First-principles data

Calculations on the reaction Ti(N(CH3)2)3(Cp)* → Ti(cyclo[CCHCHCHCH])(N(CH3)2)3* + H* on N/Ti-terminated TiN(100) with harmonic transition-state theory on RPBE//rev-vdW-DF2 (remark: the reactant is unbound in this method, so this means little) yield a log10 of the forward rate constant in s⁻¹ (200 °C) of -8.8, a log10 of the forward rate constant in s⁻¹ (300 °C) of -5.4 and a log10 of the forward rate constant in s⁻¹ (400 °C) of -2.9.